{"compound": "the reaction Mo((CH3)3CN)2(N(CH3)2)2* → Mo((CH3)3CN)(N(CH3)2)2* + (CH3)3CN* on Mo(321) precovered with 3.0 N(CH3)2 per nm²", "system": "1.67 nm² cell", "method": "harmonic transition-state theory on RPBE//rev-vdW-DF2", "remark": "the saddle has no imaginary mode on a rigid slab; any barrier to entering the layer is left out; may be too fast, as any rise to the separated fragments isn't counted", "log10 γ (reaction probability per gas-phase collision with the surface, no blocking by the layer, 300 °C)": -83.0}
{"compound": "*CH3CH(CH3)OH → *CH3CH(CH2)OH + *H on CH2CHCHCH2*-precovered Ru(0001), 2.0 CH2CHCHCH2* nm⁻²", "system": "slab cell with a surface area of 1.02 nm²", "method": "harmonic transition-state theory on optB88-vdW//rev-vdW-DF2", "remark": "the same calculation in rev-vdW-DF2 missed its lab check on clean surfaces' barriers; any barrier to entering the layer is left out; may be too fast, as any rise to the separated fragments isn't counted", "log10 γ (reaction probability per gas-phase collision with the surface, no blocking by the layer, 300 °C)": -4.0}